First-principles data

At the MACE-MPA-0 (machine-learned potential) level, Ga2AsBi (No. 122) shows a volume of 28.1 Å³ per atom.
According to GAM, B3 beryllium telluride (-1.2% uniaxial strain along [110]) has a volume of 23.4 Å³ per atom.
At the MACE-MPA-0 (machine-learned potential) level, CdHg3S2Te2 (No. 160) (-2% uniaxial strain along [1-100]) shows a volume of 31.8 Å³ per atom.
According to PBEsol, Zn6Te5S (No. 23) has a volume of 23.8 Å³ per atom.
At the SCAN+rVV10 level, BaSb4O6 (No. 123) shows a volume of 15.8 Å³ per atom.
According to PBEsol, NiV2S4 (C2/m) has a volume of 14.0 Å³ per atom.
At the r²SCAN+D3(BJ) level, Sc4SSeTe4 (No. 8) shows a volume of 27.5 Å³ per atom.
At the r2SCAN level, FeSi-type PtAl (-2.4% uniaxial strain along [001]) shows a volume of 14.4 Å³ per atom.
At the HSE06 level, Lu6WO12 (No. 148) shows a volume of 13.0 Å³ per atom.
At the PBEsol level, Zn5HgSe3Te3 (No. 156) shows a volume of 26.2 Å³ per atom.
At the PET-OMAD-S (machine-learned potential) level, In7AlSb8 (No. 25) (-4.5% uniaxial strain along [001]) shows a volume of 26.1 Å³ per atom.
At the PET-OMat-S (machine-learned potential) level, chalcopyrite copper aluminium ditelluride shows a volume of 28.0 Å³ per atom.